Calculated properties

Compound; Space group; Method; Result
ZnPt4Rh5; Pmmm; DFT-r2SCAN; average interband ε₂ between 800 and 2500 nm 88
W2YSi2; I4/mmm; DFT-r2SCAN; "lightness in the CIE L*a*b* color space 77; a* (CIELAB colour) -4; CIELAB yellow-blue coordinate b* 1; C* 4"